* TaVCS2 in Pnma: r²SCAN formation energy -0.9 eV per atom
* Hf2ThO6 in C2/m: PBE0 formation energy -3.7 eV per atom
* Mg2HoS3 in P-3m1: r2SCAN+rVV10 formation energy -1.8 eV per atom
* CaLiBr3Cl2 in Ima2: HSEsol formation energy -1.5 eV per atom